Simulation summary

[DFT (PBEsol)] CoPtGeSi in Pmn2₁, #31: formation enthalpy = -0.53 eV/atom
[PET-OMAD-S+D3(BJ) (machine-learned potential)] ordered LiZn₀.₂₅Cd₀.₇₅P in P4̄3m, #215: formation enthalpy = -0.49 eV/atom